{"compound": "rock-salt tin telluride(001) surface", "space_group": "Fm-3m, cubic", "system": "12.6 Å thick film", "method": "WC", "remark": "doubtful: it includes the strain energy of another functional's geometry", "surface energy [J/m²]": 0.24}
{"compound": "AuO2", "space_group": "I41/amd", "system": "(001) surface, 7.1 Å film", "method": "DFT-PBEsol", "surface energy [J/m²]": 1.51}
{"compound": "LaSbTe(100) surface", "space_group": "P4/nmm, tetragonal", "system": "4.4 Å thick film", "method": "DFT-PBE", "surface energy [J/m²]": 0.46}
{"compound": "LaTaN2O(110) surface", "space_group": "Fmmm, orthorhombic", "system": "8.4 Å thick film", "method": "DFT-PBEsol", "surface energy [J/m²]": 1.34}
{"compound": "In2GaP2As", "space_group": "Imm2", "system": "(010) surface, 8.2 Å film", "method": "revPBE", "remark": "doubtful: it includes the strain energy of another functional's geometry", "surface energy [J/m²]": 0.48}
{"compound": "Ta2NbN3(10-10) surface", "space_group": "P-62m, hexagonal", "system": "9.0 Å thick film", "method": "PET-MAD-S 1.6 (machine-learned potential)", "surface energy [J/m²]": 3.25}
{"compound": "4H-silver(0001) surface", "system": "7.0 Å thick film", "method": "PBE+D3(BJ)", "remark": "doubtful: it includes the strain energy of another functional's geometry", "surface energy [J/m²]": 1.38, "measured": "Ag (Fm-3m): mean surface energy 1.13 J/m² (solid-vapor interface)"}
{"compound": "IrSn2(110) surface", "space_group": "Fm-3m, cubic", "system": "4.5 Å thick film", "method": "DFT-PBEsol", "surface energy [J/m²]": 1.04}
{"compound": "HfPtGe2(100) surface", "space_group": "Pmn21, orthorhombic", "system": "5.7 Å thick film", "method": "DFT-PBE", "remark": "doubtful: it includes the strain energy of another functional's geometry", "surface energy [J/m²]": 1.23}
{"compound": "ordered W0.25Mo0.75(110) surface", "space_group": "Cmme, orthorhombic", "system": "6.5 Å thick film", "method": "DFT-PBE", "surface energy [J/m²]": 3.19}
{"compound": "rock-salt scandium nitride(001) surface", "system": "4.5 Å thick film", "method": "PET-MAD-S 1.6+D3(BJ) (machine-learned potential)", "surface energy [J/m²]": 1.71}
{"compound": "Hf2NbN3(001) surface", "space_group": "Immm, orthorhombic", "system": "9.5 Å thick film", "method": "revPBE", "remark": "doubtful: it includes the strain energy of another functional's geometry", "surface energy [J/m²]": 2.54}
{"compound": "AuIn", "space_group": "P4/mmm", "system": "(110) surface, 5.3 Å film", "method": "revPBE", "remark": "doubtful: it includes the strain energy of another functional's geometry", "surface energy [J/m²]": 0.24}
{"compound": "PtNiSi2", "space_group": "Pmc21", "system": "(010) surface, 17.2 Å film", "method": "SevenNet-l3i5 (machine-learned potential)", "surface energy [J/m²]": 1.83}
{"compound": "vacancy-ordered double perovskite cesium tin(IV) iodide(111) surface", "system": "6.7 Å thick film", "method": "PET-OMAD-S (machine-learned potential)", "surface energy [J/m²]": 0.04}
{"compound": "Ti2Sb(001) surface", "space_group": "I4/mmm, tetragonal", "system": "14.8 Å thick film", "method": "PET-OMat-S (machine-learned potential)", "surface energy [J/m²]": 0.79}
{"compound": "double perovskite strontium zinc tungstate(010) surface", "space_group": "P21/c, monoclinic", "system": "8.4 Å thick film", "method": "CHGNet 0.3.0 (machine-learned potential)", "surface energy [J/m²]": 0.90}
{"compound": "CoGe2", "space_group": "P-3m1", "system": "(10-10) surface, 13.1 Å film", "method": "DFT-PBE", "surface energy [J/m²]": 0.58}
{"compound": "platinum disulfide (PtS2)", "space_group": "Pa-3, cubic", "system": "(110)-oriented surface, 10.3 Å thick film", "method": "DFT-PBE", "remark": "doubtful: it includes the strain energy of another functional's geometry", "surface energy [J/m²]": 0.21}
{"compound": "pyrite-type iron diselenide(001) surface", "system": "8.6 Å thick film", "method": "DFT (r2SCAN)", "remark": "doubtful: it includes the strain energy of another functional's geometry", "surface energy [J/m²]": 0.96}
{"compound": "NbWB2(010) surface", "space_group": "Amm2, orthorhombic", "system": "9.6 Å thick film", "method": "DFT-PBE", "remark": "doubtful: it includes the strain energy of another functional's geometry", "surface energy [J/m²]": 3.86}
{"compound": "titanium diarsenide (TiAs2)", "space_group": "Pnnm, orthorhombic", "system": "(010)-oriented surface, 3.3 Å thick film", "method": "DFT (r2SCAN)", "remark": "doubtful: it includes the strain energy of another functional's geometry", "surface energy [J/m²]": 0.80}
{"compound": "Hf3NbC4(11-20) surface", "space_group": "R-3m, rhombohedral", "system": "4.9 Å thick film", "method": "PET-OMat-S (machine-learned potential)", "surface energy [J/m²]": 3.42}
{"compound": "theta-Al2O3", "space_group": "C2/m", "system": "(001) surface, 5.5 Å film", "method": "DFT (LDA)", "remark": "doubtful: it includes the strain energy of another functional's geometry", "surface energy [J/m²]": 1.38, "measured": "Al2O3 (phase not stated): mean surface energy 0.905 J/m² (polycrystal)"}